Calculated properties

At the r2SCAN+D3(BJ)-ATM level, InAl2Sb3 [P1] (+1.5% [001] uniaxial strain) (remark: doubtful) shows an effective mass of electrons of 0.18 m_0.